Computed values

Experiment gives the (111) surface of Mo (Im-3m) a work function of 4.3 eV (single crystal, (111) face, thermionic emission). At the DFT (PBE) level, a (111) slab of Mo (d_slab = 9.9 Å) shows a vacuum work function of 4.0 eV.
At the r2SCAN+rVV10 level, a (010)-oriented film of WGeSi (~8 Å thick ({001} of the parent tetragonal lattice), outermost Ge replaced by Pt) shows a vacuum work function of 4.8 eV.